When the Ti 2p3/2 core level of Ti<sub>3</sub>AlC<sub>4</sub> (Pm-3m) is calculated with HSE06 hybrid DFT, the E<sub>B</sub> referred to the Fermi level is 453.98 eV.